{"compound": "α-quartz SiO2", "space_group": "P3221", "method": "r²SCAN", "non-SOC r2SCAN band gap [eV]": 6.60, "experiment": "band gap = 9.0 eV (quartz, approximate)"}
{"compound": "Re3Te4Br", "space_group": "P-1, #2", "method": "r2SCAN+rVV10", "formation enthalpy [eV per atom]": -0.2}
{"compound": "C16H16Cl2N4", "space_group": "P-1, #2", "method": "r2SCAN+rVV10", "E_above_hull [meV per atom]": 271, "E_coh per atom [eV per atom]": 4.85, "ρ [g cm⁻³]": 1.43}
{"compound": "Ta3Co5B2", "space_group": "P4/mbm, #127", "method": "r²SCAN", "bulk modulus B_0 [GPa]": 260}
{"compound": "MgRh4In3", "space_group": "I4/mmm, #139", "method": "r²SCAN", "absorptive part ε_2 of the interband dielectric function averaged from 800 to 2500 nm": 22}
{"compound": "Au2SbS2", "space_group": "C2/m, #12", "method": "r2SCAN+rVV10", "second-order elastic constant C44 [GPa]": 6.1, "second-order elastic constant C55 [GPa]": 14.0, "second-order elastic constant C66 [GPa]": 5.5, "second-order elastic constant C15 [GPa]": -0.9, "second-order elastic constant C25 [GPa]": -5.2, "second-order elastic constant C35 [GPa]": -1.9}
{"compound": "Y2Zn12Al5", "space_group": "R-3m", "method": "r²SCAN", "450 nm reflectance [%]": 71, "550 nm reflectance [%]": 70, "633 nm reflectance [%]": 69, "650 nm reflectance [%]": 69}
{"compound": "Zr6AuIn", "space_group": "Pm-3", "method": "r²SCAN", "plasma frequency [eV]": 3.17, "RMS Fermi velocity [×10⁵ m/s]": 3.07, "interconnect figure of merit ρλ [×10⁻¹⁶ Ω m²]": 16.4}